First-principles data

PET-MAD-S 1.6 (machine-learned potential) run on Cd4GeS5 [No. 139] finished: lowest q = 0 optical phonon frequency ν_opt (minus sign if imaginary) = -159.5 cm⁻¹
GGA-PBEsol run on La2Y2PSbBi2 [P2/m], +2.4% biaxial strain in the (100) plane finished: lowest q = 0 optical phonon frequency ν_opt (minus sign if imaginary) = 50.44 cm⁻¹
GGA-PBEsol run on In2AlAs2Sb [No. 156] finished: lowest q = 0 optical phonon frequency ν_opt (minus sign if imaginary) = 33.97 cm⁻¹
SevenNet-0 (machine-learned potential) run on NbS (niobium(II) sulfide) [No. 187], +2% biaxial strain in the (10-10) plane finished: lowest q = 0 optical phonon frequency ν_opt (minus sign if imaginary) = 188.2 cm⁻¹
GGA-PBEsol run on YPdAs [P-6m2] finished: lowest q = 0 optical phonon frequency ν_opt (minus sign if imaginary) = 42.95 cm⁻¹, phonon-limited basal-plane resistivity at 300 K = 44.57 uOhm cm, phonon resistivity ρ_ph parallel to c at T = 300 K = 30.63 uOhm cm, electron-phonon coupling strength λ = 0.484, electron MFP at 300 K = 5.666 nm
GGA-PBEsol run on Sc2Zn2Sn [No. 65] finished: lowest q = 0 optical phonon frequency ν_opt (minus sign if imaginary) = 83.55 cm⁻¹
PET-MAD-S 1.6+D3(BJ) (machine-learned potential) run on AlGa3Se4Te2 [No. 8] finished: lowest q = 0 optical phonon frequency ν_opt (minus sign if imaginary) = 47.70 cm⁻¹
HSE06 hybrid DFT run on MgCd3SeTe3 [P3m1], -1.5% uniaxial strain along [11-20] finished: lowest q = 0 optical phonon frequency ν_opt (minus sign if imaginary) = 25.56 cm⁻¹